Within LDA, AlN [F-43m] is found to have a ⟨ε_∞⟩ of 4.487, a direction-averaged n(0) of 2.118 and a Δn (n_e − n_o) of 0.000. In experiments on it, the electronic permittivity is 4.2 (zinc blende). In experiments on AlN (P63mc), the refractive index is 2.15 (infrared).
VNbO4 [Cmmm, #65] (+2.25% uniaxial strain along [001], other dimensions held) was studied in r²SCAN, where its near-Fermi-level density of states (DOS, window half-width ≈ 0.2 eV) equals 0.218 states/eV per atom, its spin polarisation near the Fermi level equals 92.90 %, its maximum site-projected spin moment equals 1.807 Bohr magnetons, its E_strain equals 3.230 meV atom⁻¹ and its σ_uniaxial (tensile > 0) equals 3.734 GPa.
niobium(IV) telluride [P63/mmc, #194] was studied in PBE+D3(BJ), where its formation energy equals -0.43 eV atom⁻¹.
Within GGA-PBE, wurtzite zinc(II) sulfide (+1% biaxial strain in the (10-10) plane) is found to have a lattice parameter c of 6.371 Å, a crystal density of 3.956 g/cm³, a mean nearest-neighbor separation of 2.361 Å, a shortest Zn–X distance (X in the first shell) of 2.361 Å, a maximum first-shell bond length around zinc of 2.377 Å and a strain along the (10-10) plane normal of -0.765 %. Measurements on unstrained ZnS (wurtzite 2H, P63mc) find a density of 4.09 g/cm³ (X-ray density). Measurements on unstrained ZnS (wurtzite, P63mc) find a = 3.82, c = 6.238 Å.
Within PET-OMAD-S (machine-learned potential), YInAs2N4 [P-4m2, #115] (remark: without LO-TO splitting) is found to have a top zone-centre optical mode of 581 1/cm.
B2 ZrCu was studied in r²SCAN, where its near-Fermi-level density of states (DOS, window half-width ≈ 0.2 eV) equals 1.406 states/eV per atom and its ⟨v_F⟩ equals 2.824 10⁵ m/s.
Within GGA-PBE, SnRuSr2O6 [C2/m, #12] (+2% uniaxial strain along [001]) is found to have a near-Fermi-level density of states (DOS, window half-width ≈ 0.2 eV) of 0.503 states/eV per atom, a spin polarisation near the Fermi level of -99.79 %, a maximum site-projected spin moment of 1.397 Bohr magnetons, an E_strain of 3.078 meV atom⁻¹ and a σ_uniaxial (tensile > 0) of 3.921 GPa.
ScAuSe2 [P3m1, #156] was studied in SevenNet-0 (machine-learned potential) (remark: doubtful: it relaxed to a cell whose proportions differ from the given one's by over 8%), where its incompressibility equals 18 GPa.
MgZn5Se3Te3 [P3m1] was studied in LAK (remark: doubtful: the differences between the cells may be largely numerical noise or rounding), where its conduction-band effective mass equals 0.19 m0.
Within GGA-PBEsol, Ti2CN [P4/mmm, #123] (at 4 GPa) is found to have a near-Fermi-level density of states (DOS, window half-width ≈ 0.2 eV) of 0.304 states/eV per atom and a ⟨v_F⟩ of 6.143 10⁵ m/s.
Ba2SnTiO6 [P4/mmm] (-2% biaxial strain in the (001) plane) was studied in GGA-PBE, where its strain along the (001) plane normal equals 1.450 %.
CrWGe2Si2 [Amm2, #38] (+1% biaxial strain in the (001) plane) was studied in SevenNet-0 (machine-learned potential), where its mean atomic volume equals 14.0 Å^3/atom.